r2SCAN+rVV10 run on Si(100)-(2×1):H with one H bonded to each Si of every dimer, band of the symmetric C-H stretch of CH2 bonded to C and N (3 modes per cell) at the reacting site after the step Si-H* + Hf(NEt2)4 → Si-Hf(NEt2)3* + HNEt2, 1.2 nm² supercell (remark: the product may have lower forms) finished: harmonic wavenumber of the band's lowest mode = 2921 cm-1, harmonic wavenumber of the band's highest mode = 2932 cm-1
r2SCAN+rVV10 run on SiO2(101) (α-cristobalite, 4.9 single silanols/nm²), band of the rock of CH3 bonded to C (the highest in wavenumber of 5 such; 3 modes per cell) at the reacting site after the step O-H* + Hf(OiPr)4 → O-Hf(OiPr)3* + iPrOH, 1.6 nm² supercell (remark: such values missed their lab check in r2SCAN+rVV10; the product may have lower forms) finished: harmonic wavenumber of the band's lowest mode = 1182 cm-1, harmonic wavenumber of the band's highest mode = 1188 cm-1